Computed values

crystal  symmetry  functional  result
spinel cadmium indium oxide  Fd-3m  PBE  arithmetic mean of the Voigt and Reuss shear moduli 44.53 GPa; VRH-averaged elastic modulus E 119.5 GPa; C11 164.7 GPa; C12 106.6 GPa; C44 59.33 GPa
L12 Ag3Au  -  EAM (force field)  arithmetic mean of the Voigt and Reuss shear moduli 34.33 GPa; VRH-averaged elastic modulus E 93.51 GPa; maximum phonon frequency at Γ (simulation cell) 171.9 1/cm; enthalpy of mixing ΔH_mix with respect to pure Fm-3m silver and Fm-3m gold 10.36 meV atom⁻¹; isotropic Poisson ratio (VRH) 0.362; speed of sound (longitudinal, polycrystalline) 3.514 km s⁻¹
MgZnSn2O6  R3  rigid-ion Morse (force field)  arithmetic mean of the Voigt and Reuss shear moduli 64.37 GPa; VRH-averaged elastic modulus E 168.8 GPa; C11 288.2 GPa; C12 115.1 GPa; C13 81.46 GPa; C33 228.0 GPa
CsRbNaScF6  F-43m  PBEsol  arithmetic mean of the Voigt and Reuss shear moduli 22.49 GPa; VRH-averaged elastic modulus E 56.83 GPa; maximum phonon frequency at Γ (simulation cell) 493.0 1/cm; ΔE_mix vs. Fm-3m Rb2NaScF6 and Fm-3m Cs2NaScF6 2.464 meV atom⁻¹